DFT results

O₄Sc₂Y [Cmcm], (130)-oriented surface by r²SCAN → surface formation energy 1.2 J/m2
post-perovskite CaO₃Pt by r2SCAN+rVV10 → bulk modulus K 176 GPa